First-principles data

At the HISS level, an Ir dopant on a Ga site in InGaZnO$_4$ (IGZO) in P2/m (cation-ordered cell, M = 1 μB at charge +3, M = 0 μB at charge +2) (remark: such values missed their lab check) shows a vertical emission energy if radiative (electron capture at charge +3) of 2.75 eV and a vertical photoionization energy (hole release from charge +3) of 1.30 eV.
According to r2SCAN on HSE06 geometries, a Li dopant on a Hf site in m-hafnium oxide (charge -2, spin 1/2, about C1 symmetry, nucleus: O with 3 Hf at 2.04 to 2.18 Å, 2.73 Å from the atom with the most spin) (remark: this charge is never the stable one; in a test radical the isotropic part was over 25% off the all-electron value) has an isotropic ¹⁷O hyperfine coupling a of -11.9 MHz and an axial ¹⁷O hyperfine coupling b (A∥ = a + 2b) of -8.65 MHz.
At the r2SCAN+rVV10 level, the reaction NH2* → NH* + H* (decomposition of an adsorbed fragment; the group's H moves to a surface C atom that is two bonds from its site) at two neighbouring top atoms (C-NH2 and bare C) on 4H-SiC(000-1) with H on all other sites (0.98 nm² surface cell) shows a H-C distance at the transition state (a bond that the reaction forms) of 1.48 Å, a N-H distance at the transition state (a bond that the reaction breaks) of 1.34 Å and a lower bound on the transition state's imaginary frequency of 1846 cm-1.
At the rev-vdW-DF2 level, Ir(C$_2$H$_4$)$_2$ adsorbed on the Ir (211) facet shows a shortest bond from adsorbate Ir to surface Ir of 2.62 Å, a shortest bond from adsorbate C to surface Ir of 2.10 Å, a shortest bond from adsorbate H to surface Ir of 1.91 Å, a C-H bond length within the adsorbate of 1.19 Å, a longest Ir-C bond length within the adsorbate of 2.18 Å and a longest C-C bond length within the adsorbate of 1.50 Å.
According to transition-state theory on CCSD(T)//PBE0-D3(BJ), the gas-phase reaction ReO3Me + NH3 → ReO3(NH2) + CH4 (remark: not checked against measurements; the barrier from the reactants' complex may be much higher) has a log10 of the rate per molecule in s⁻¹ under 100 Pa of the co-reactant (200 °C) of -16.1, a log10 of the rate per molecule in s⁻¹ under 100 Pa of the co-reactant (300 °C) of -12.8 and a log10 of the rate per molecule in s⁻¹ under 100 Pa of the co-reactant (400 °C) of -10.4.
According to B2GP-PLYP-D3(BJ)//ωB97X-D3(BJ), the gas-phase dissociative ionization e⁻ + Mg(thd)2 → Mg(thd)⁺ + thd + 2 e⁻ (thd: 2,2,6,6-tetramethyl-3,5-heptanedionato) (remark: not checked against measurements) has a thermochemical threshold energy at 0 K of 11.52 eV.
According to scalar-relativistic Hartree-Fock, the Ge–Pb pair (neutral atoms, isolated) (head-on approach along the lowest potential curve found, at the stated c.m. energy) (remark: not checked against measurements; lacks spin-orbit coupling, which matters here) has a distance of closest approach (at 1 eV) of 2.124 Å, a distance of closest approach (at 3 eV) of 1.969 Å, a distance of closest approach (at 10 eV) of 1.723 Å, a distance of closest approach (at 30 eV) of 1.454 Å and a distance of closest approach (at 100 eV) of 1.174 Å.
At the transition-state theory on ωB97M-V//r2SCAN+rVV10 level, the etch step (*O)3Si(OH) + HF(g) + HF(g) → (*O)2SiF(OH) + *OH + HF(g) (HF breaking the Si-O back bond, with a second HF as the proton's relay) on amorphous SiO$_2$ with an OH coverage of 4.1 nm⁻² (starting geometry around one Si atom: Si-O bonds of 1.60, 1.63, 1.64 and 1.64 Å, in a cell of 1.45 nm²) (remark: r2SCAN+rVV10 missed its lab check on barriers; one patch of a glass that a learned potential made; one site of one small amorphous model; the surface is metastable, as it has a lower form) shows a log10 of the rate constant of crossing the barrier in s⁻¹ (from the adsorbed state, 25 °C) of -5.5, a log10 of the rate constant of crossing the barrier in s⁻¹ (from the adsorbed state, 250 °C) of 2.0 and a log10 of the rate constant of crossing the barrier in s⁻¹ (from the adsorbed state, 600 °C) of 5.9.
According to harmonic transition-state theory on RPBE//rev-vdW-DF2, the reaction CH3NC* → CH2NC* + H* on Al/Rh-terminated RhAl(110) (remark: the barrier may be too low, as DFT didn't follow the whole path) has a log10 of the forward rate constant in s⁻¹ (200 °C) of -3.9, a log10 of the forward rate constant in s⁻¹ (300 °C) of -1.1, a log10 of the forward rate constant in s⁻¹ (400 °C) of 0.8 and a log10 of the backward rate constant in s⁻¹ (300 °C, per site at unit coverages) of 8.8.
At the transition-state theory on r2SCAN+rVV10 level, a single W adatom on one layer of pseudomorphic Pd on Ru(0001) (remark: not checked against measurements; functionals disagree on its spin; the added element's arrangement is assumed) shows a rate per path of hopping in the easiest direction (25 °C) of 4.1e+09 s⁻¹, a rate per path of hopping in the easiest direction (100 °C) of 1.4e+10 s⁻¹ and a rate per path of hopping in the easiest direction (250 °C) of 5.7e+10 s⁻¹.
At the PBE0-D3(BJ)//ωB97X-D3(BJ) level, the gas-phase dissociative electron attachment e⁻ + GaMe2(vinyl) → GaMe2 + C2H3⁻ (remark: not checked against measurements) shows a thermochemical threshold energy at 0 K of 2.97 eV.
According to vdW-DF2, AlMe2(OiPr) adsorbed on bare Ta(110) (coverage 0.81 per nm², reacted: split into AlC5H12O (on Ta) and H (on Ta), 1 C-H bond opened) (remark: the same calculation in r2SCAN+rVV10 missed its lab check; counts from the monomer, though the vapour can be largely dimers; other products may be lower) has a reactive adsorption energy from the gas (negative if exothermic) of -2.58 eV.
At the r2SCAN+rVV10 level, EtSH adsorbed on TiN(111), with a full layer of O in the places of the next N, and H on one O in three (molecular adsorbate, areal density 1.08 nm⁻²) (remark: an idealized termination) shows a shortest hydrogen bond (O-H···S, from the surface's H to the acceptor) of 2.21 Å.
At the HISS level, H_i in a-In-Ga-Zn-O (In:Ga:Zn = 5:1:6) (structure 2, 162 atoms per cell, E$_F$ = E$_C$, μ = ½E(H$_2$)) (remark: a learned potential made the glass; not checked against measurements; includes a lasting rearrangement of the glass) shows a formation energy at the most stable site (charge -1, as a hydroxyl beside two trapped electrons) of -0.04 eV.
According to r²SCAN, La2O3 in P-3m1 (A-type structure, in shear on (0001) along [-12-10], other stresses relaxed) (remark: the indices depend on the axes' setting, which may be turned 180° about c from the usual one) has a strain normal to the plane (at 21% shear strain) of 5.7 %.
At the transition-state theory on rev-vdW-DF2//r2SCAN+rVV10 level, Mo(CO)6 adsorbed on a full inhibitor layer of 2,2,6,6-tetramethyl-3,5-heptanedione (enol) (bound by Hthd → C11H19O2* + ½ H2; 1.3 per nm²), less one molecule per cell, on clean W(110) surface (supercell area 1.48 nm², p$_{gas}$ = 10 Pa) (remark: not checked against measurements; the adsorbed molecule has taken so much charge that it has all but reacted; with estimated vibrations) shows a log10 of the equilibrium fractional coverage by the intact molecule, ignoring reactions (250 °C) of 0.0.
According to DD-RSH-CAM, In on Al's site in MgAl2O4 spinel in Fd-3m (remark: this charge state isn't settled) has a distance from the In atom to its nearest neighbour, O (charge +2) of 2.02 Å, a displacement of the In atom from the lattice site (charge +2) of 0.18 Å, a distance from the In atom to its nearest neighbour, O (charge +1) of 2.05 Å, a displacement of the In atom from the lattice site (charge +1) of 0.11 Å, a distance from the In atom to its nearest neighbour, O (charge 0) of 2.10 Å and a displacement of the In atom from the lattice site (charge 0) of 0.00 Å.
At the r2SCAN+rVV10 level, a neutral C atom on As's site in clean GaAs(001)-c(4×4)α surface (1.28 nm² surface cell) shows a mean length of the C atom's bonds to the host (in the top atomic layer) of 1.95 Å, a mean length of the C atom's bonds to the host (in the second atomic layer (a fourfold site)) of 2.01 Å, a mean length of the C atom's bonds to the host (in the second atomic layer (a fourfold site next to two anions)) of 2.05 Å, a mean length of the C atom's bonds to the host (in the second atomic layer (a threefold site)) of 1.97 Å, a mean length of the C atom's bonds to the host (in the second atomic layer (a threefold site next to one anion)) of 1.97 Å and a mean length of the C atom's bonds to the host (in the fourth atomic layer) of 2.01 Å.
According to TASK on r2SCAN+rVV10 geometries, a ferroelectric o-phase (Pca21) ZrO$_2$ (001) layer between two grounded O-terminated RuO$_2$ (100) contacts (8 cation planes thick, rutile RuO2 strained to fit the film, abrupt single-domain model, polarization counted from cubic fluorite, polarity named as it started) (remark: the same calculation in HSE06 missed its lab check; the film's middle turned into the tetragonal phase; an electrode reconstructed; sensitive to spin) has an electron barrier (interface that the polarization points away from) of 3.22 eV, an electron barrier (interface that the polarization points toward) of 3.28 eV, a hole barrier (interface that the polarization points away from) of 2.11 eV and a hole barrier (interface that the polarization points toward) of 2.05 eV.
At the ωB97M-V//ωB97X-D3(BJ) level, gaseous CH3CF3 (name: 1,1,1-trifluoroethane) shows a vertical ionization energy of 13.67 eV and an adiabatic ionization energy of 12.25 eV.
According to LDA, polar orthorhombic (Pca21) Hf$_{0.5}$Zr$_{0.5}$O$_2$ with Yb on 6.25% of the cation sites and compensating vacancies on 1.56% of the O sites (unstressed, disorder represented by a single Hf$_{15}$Zr$_{15}$Yb$_2$O$_{63}$ quasirandom cell) (remark: not checked against measurements) has a mean optical permittivity of 5.25.
At the r2SCAN + T-matrix level, a H dopant on a P site in zinc blende indium phosphide (charge-neutral defect, H relaxed from the lattice site to an interstitial-like position next to a vacancy) (remark: not checked against measurements) shows a resonant phonon-scattering frequency of 3.0 THz.
According to RPBE//PBE0-D3(BJ), the gas-phase reaction Al(N(CH3)2)3 → Al(N(CH3)2) + CH3N(CH3)N(CH3)CH3 (remark: not checked against measurements) has a reaction enthalpy at 298 K of 310.0 kJ/mol.
At the ωB97M-V//ωB97X-D3(BJ) level, gaseous GeMe3Br (name: bromotrimethylgermane) shows a Br 4p share of the orbital emptied by vertical ionization of 77 %, a C 2p share of the orbital emptied by vertical ionization of 18 % and a root-mean-square radius of the orbital emptied by vertical ionization of 1.9 Å.